{"formula": "β-gallia", "case": "Ga-vacancy-assisted migration of Ga-site Zn, path: the lowest for long-range travel along one line, charge -4", "xc": "PBEsol", "remark": "the pair may not be bound; a rival form or path lies close; not checked against measurements", "activation volume for migration (positive when the barrier increases with pressure) [Å³]": 0.4, "dE_m/dε for in-plane biaxial strain, (001) plane (ε > 0 in tension) [meV/%]": 52, "change in migration barrier per unit tensile strain, uniaxial stress along [100] [meV/%]": 98}
{"formula": "SiH3(NEt2) adsorbed on hydroxylated monoclinic ZrO2(-111), with 4.5 bridging OH per nm²", "case": "coverage 0.75 per nm², intact", "xc": "r²SCAN+rVV10", "remark": "a bond of the surface opens", "Bader charge on the adsorbate (net, positive for electron loss) [e]": 0.27, "VL shift upon adsorption [eV]": -0.07}
{"formula": "gaseous SeH(iPr)", "case": "name: hydrido(isopropyl)selenium", "xc": "ωB97M-V//ωB97X-D3(BJ)", "remark": "not checked against measurements; spin-contaminated; not a one-electron transition, so may not be a spectrum's first strong band; the ion is at best metastable", "negative-ion vertical detachment energy (ion made up of loosely held fragments) [eV]": 2.25}
{"formula": "neutral Cr atom interacting with a neutral Ta atom in vacuum", "case": "lowest electronic state found, spin-unrestricted", "xc": "scalar-relativistic CCSD(T)", "remark": "unlike r2SCAN's", "net unpaired electron count at an internuclear distance of 0.4 Å": 1}
{"formula": "zinc-blende GeSi", "case": "point defect Hg_{Si}, an ordered alloy, net spin 2 μB at charge 0 and 1 μB at charge -1", "xc": "HISS + one-dimensional multiphonon theory with HSE06 coupling", "remark": "the spin is unsure; the carrier changes its orbital on the way; from an extrapolated curve; other routes probably dominate; such values missed their lab check badly, and real capture can be far faster", "direct multiphonon-emission cross section for valence-band hole capture at 300 K, q = -1 [cm²]": 6e-17}
{"formula": "gallium(III) antimonide-I", "case": "point defect Sn_{Ga}, charge +1, no free-carrier scattering, 1e20 defects/cm³", "xc": "r²SCAN + T-matrix and Boltzmann transport", "remark": "this method missed its lab check on dopants that give free carriers", "average mass-only phonon-defect scattering rate at 0.5 THz [ns⁻¹]": 0.010, "average mass-only phonon-defect scattering rate at 1 THz [ns⁻¹]": 0.29, "average mass-only phonon-defect scattering rate at 1.5 THz [ns⁻¹]": 6.5, "average mass-only phonon-defect scattering rate at 2 THz [ns⁻¹]": 7.1, "average mass-only phonon-defect scattering rate at 3 THz [ns⁻¹]": 0.95}
{"formula": "amorphous phase of In-Ga-Zn-O with 1:4:1 cation stoichiometry", "case": "O atom (bonded to 1 In, 1 Ga and 1 Zn; 3.08 Å from the defect) at interstitial H (charge +1; as a hydroxyl; nearest metals In at 2.5 Å, In at 2.7 Å, Ga at 3.0 Å, In at 3.2 Å and In at 3.3 Å)", "xc": "LAK on r²SCAN geometries", "remark": "such values missed their lab check; a learned potential made the glass", "C_Q(¹⁷O) [MHz]": 4.88}
{"formula": "gaseous AlC6H16NO in the saturated vapor over solid Al2(dmae)2(Me)4", "case": "molecular crystal, space group Pccn, 4 formula units per primitive cell, hypothetical packing copied from the In analogue", "xc": "r²SCAN-D4//rev-vdW-DF2", "remark": "the same calculation in rev-vdW-DF2 missed its lab check on differences between like compounds; melting and decomposition are ignored; this method overstates metal-organics' vapor pressures, on average over tenfold", "mol. frac. at temp. where VP is 1 Torr": 0.00027}
{"formula": "monoclinic hafnium dioxide", "case": "point defect Ta_{i}", "xc": "HSE06", "remark": "a lower state may be missing; spin-orbit coupling matters here, and is left out; less sure for a partly filled d or f shell; the host's gap may be too narrow; this method missed its lab check", "ε(0/+1) − Ev [eV]": 4.62, "Ec − ε(0/+1) [eV]": 1.06, "ε(-1/0) − Ev [eV]": 5.02, "Ec − ε(-1/0) [eV]": 0.67}
{"formula": "adsorbed CH4 on Mo(111)", "xc": "rev-vdW-DF2", "remark": "this method missed its lab check on binding energies", "Gibbs free energy change on adsorption (harmonic) at 200 °C and 10 Pa [eV]": 0.66, "Gibbs free energy change on adsorption (harmonic) at 300 °C and 10 Pa [eV]": 0.82, "Gibbs free energy change on adsorption (harmonic) at 400 °C and 10 Pa [eV]": 0.98}
{"formula": "gas-phase dissociative electron attachment e⁻ + B(OEt)3 → B(OEt)2⁻ + OEt", "xc": "r²SCAN-D4//ωB97X-D3(BJ)", "remark": "not checked against measurements; a structure keeps a stray imaginary mode", "thermochemical threshold Eth(0 K) [eV]": 5.09}
{"formula": "elementary step *NH3 + *O → *NH2 + *OH on the Si-terminated RhSi(011) surface (MnP structure, b < a < c)", "xc": "RPBE//rev-vdW-DF2", "remark": "not checked against measurements", "ΔE of reaction with adsorbates at infinite separation [eV]": -1.22}
{"formula": "gaseous GeMe⁻", "case": "anion of: methylgermanium", "xc": "ωB97M-V//ωB97X-D3(BJ)", "ground-state spin multiplicity (2S + 1)": 3}
{"formula": "all-amorphous Al2O3-on-InGaZnO4 stack", "case": "C on O's site with added H (charge +4; spin moment 1 μB; 0.4 Å into the amorphous InGaZnO4 from the interface; nearest its centre are C at 0.5 Å, H at 0.5 Å and O at 1.6 Å) in a stack", "xc": "PBEsol on HSE06 geometries", "remark": "atoms' shifts narrowly missed their lab check; one small model of the interface; includes a wider rearrangement of the stack; atoms move off their sites; a lower structure may be missing", "initial-state shift in the 1s binding energy of one oxygen atom caused by the defect centered 1.6 Å away [eV]": 1.99, "defect-induced initial-state O 1s binding-energy shift for one atom 1.7 Å from the defect center (lower-valued of 2 site types at that distance) [eV]": 1.45, "defect-induced ΔEB(O 1s) (initial state, one atom 1.7 Å from the defect center, higher of 2 distinct values there) [eV]": 1.91, "initial-state shift in the 1s binding energy of one oxygen atom caused by the defect centered 2.6 Å away [eV]": 0.64, "initial-state shift in the 2p binding energy of one aluminum atom caused by the defect centered 2.7 Å away [eV]": 0.91, "initial-state shift in the 1s binding energy of one oxygen atom caused by the defect centered 2.8 Å away [eV]": 0.66}
{"formula": "aqueous cleavage of the Si-H bond of Si-H at a corner of a ten-atom cage cut from silicon and capped with H, as on a (111) face (a cluster model of silicon) by F⁻", "case": "3 further explicit waters, etchant at 1 mol/L, associative path", "xc": "LC-ωPBE-D3(BJ)/SMD//B3LYP-D4", "remark": "this method missed its lab check", "Gibbs free energy of the reactant complex relative to the separated reactants at 25 °C [kJ mol⁻¹]": 32.1, "G(TS1) − G(separated reactants) for Si–F formation at 25 °C [kJ mol⁻¹]": 70.5, "relative Gibbs energy of intermediate 1 (adduct, 25 °C, separated reactants = 0) [kJ mol⁻¹]": 65.8, "free energy of the second transition state (Si–H bond breaking) relative to the isolated reactants at 25 °C [kJ mol⁻¹]": 145.4, "ΔG(separated reactants → Int2) at 25 °C, with the bond cleaved and a new substituent on the central atom [kJ mol⁻¹]": 144.2, "TS3 Gibbs energy vs. free reactants (2 H transfers, 25 °C) [kJ mol⁻¹]": 147.8}
{"formula": "diamond-cubic Ge Σ3 (771)/(113)[1-10] ATGB", "xc": "HSE06", "remark": "not checked against measurements; a lower structure may exist", "specific grain boundary energy [J/m^2]": 0.352}
{"formula": "Nb single atom + V_S(top) in free-standing 1T-ZrS2 monolayer", "xc": "HSE06+rVV10 on r²SCAN+rVV10 geometries", "remark": "not checked against measurements", "out-of-plane diffusion barrier across the sheet from the top side, from the landing site [eV]": 1.47, "ΔE‡ for upward passage through the sheet, relative to the landing site on the lower face [eV]": 2.27}
{"formula": "amorphous phase of In-Ga-Zn-O with 2:1:2 cation stoichiometry", "case": "O atom (bonded to 2 In and 2 Zn; 3.08 Å from the defect) at an O vacancy (charge 0; the missing O was bonded to 3 In and 1 Ga; nearest metals Ga at 1.8 Å, In at 2.0 Å, In at 2.4 Å, In at 2.5 Å and Ga at 3.5 Å)", "xc": "r²SCAN", "remark": "such values missed their lab check; a learned potential made the glass", "C_Q(¹⁷O) [MHz]": 2.05, "electric-field-gradient (EFG) asymmetry η": 0.14}
{"formula": "c-indium sesquioxide", "case": "Al_{In}–H_{i} pair, charge +1, on the In site with 6 O at 2.18 Å, atom: O with 1 H at 0.98 Å, 1 Al at 2.05 Å, 3 In at 2.29 to 2.62 Å and 1 O at 2.59 Å, 1.0 Å from the defect", "xc": "PBEsol ΔSCF on r²SCAN geometries", "remark": "such values missed their lab check", "O 1s core-electron binding energy shift (ΔCEBE) relative to the pristine lattice [eV]": 1.98}
{"formula": "a free-standing (0001) film of 6 cation layers cut from wurtzite (P63mc) AlN", "case": "2×2 cell, with 3 × (NH2⁻ added on the positive face and H⁺ added on the negative face) per 33 Å² cell", "xc": "r²SCAN+rVV10", "remark": "not checked against measurements; sensitive to the arrangement of H; the k-mesh can miss a band edge", "surface ionization energy at the positive end of the polarization [eV]": 4.90, "VBM depth below the vacuum level of the negative polar face [eV]": 3.34, "depth of the conduction band minimum below the vacuum level of the positive polar face [eV]": 2.34, "P− surface electron affinity [eV]": 0.78, "theoretical energy gap (counting any surface states) [eV]": 2.56}
{"formula": "amorphous Al2O3 surface bearing 7.2 OH groups per nm²", "case": "bis(ethylbenzene)molybdenum adsorbed on a full inhibitor layer of acetic acid (bound by AcOH + OH* → C2H3O2* + H2O; 5.4 per nm²), 1.11 nm² cell, gas at 10 Pa", "xc": "transition-state theory on r²SCAN+rVV10", "remark": "not checked against measurements; one patch of a glass that a learned potential made; the reference layer relaxed to a lower form; the slab has a lower form; with estimated vibrations", "log10 of the equilibrium fractional coverage of the molecular (non-dissociated) precursor state at 250 °C, ignoring its reactions": -7.7}
{"formula": "amorphous Si3N4, surface groups: 4.3 NH2/nm² + 4.3 NH/nm²", "case": "reaction N-H* + HfCl4 → N-HfCl3* + HCl at a full inhibitor layer of trichloro(propyl)silane (bound by Si(nPr)Cl3 + H* → SiC3H7Cl2* + HCl; 2.6 per nm²), 1.16 nm² cell, gas at 10 Pa", "xc": "transition-state theory on optB88-vdW//r²SCAN+rVV10", "remark": "not checked against measurements; an unconfirmed saddle; its edge-sharing tetrahedra may be unusually reactive; one patch of a glass that a learned potential made; the slab has a lower form; with estimated vibrations", "Arrhenius activation energy of the surface reaction starting from the adsorbed state at 250 °C [eV]": 2.16, "log10 of the rate constant from the adsorbed state in s⁻¹ at 250 °C": -7.7, "common logarithm of the rate coefficient for the reverse process (per second) at 250 °C": 3.6, "base-10 logarithm of the reactive sticking coefficient, 250 °C": -18.7}
{"formula": "pristine Cu(111)", "case": "reaction Ru(dmbd)(CO)3 → Ru(dmbd)(CO)2* + CO* (Ru(dmbd)(CO)3 = tricarbonyl(2,3-dimethylbutadiene)ruthenium) at a full inhibitor layer of acetylacetone (enol) (bound by Hacac → C5H7O2* + ½ H2; 2.7 per nm²), 1.48 nm² cell, gas at 10 Pa", "xc": "transition-state theory on optB88-vdW//r²SCAN+rVV10", "remark": "not checked against measurements; the inhibitors move aside, over an unknown barrier; the product can fall back, so it assumes a further step that takes 1 s; with estimated vibrations", "common logarithm of the net per-site reaction rate in s⁻¹ at 150 °C, competition from other reactions ignored": -25.0, "common logarithm of the net per-site reaction rate in s⁻¹ at 250 °C, competition from other reactions ignored": -23.4, "common logarithm of the net per-site reaction rate in s⁻¹ at 350 °C, competition from other reactions ignored": -22.3}
{"formula": "one Ca atom on free-standing graphene with a trivacancy", "case": "where it lands", "xc": "r²SCAN+rVV10", "remark": "this method missed its lab check", "vertical distance from the sheet midplane [Å]": 1.51}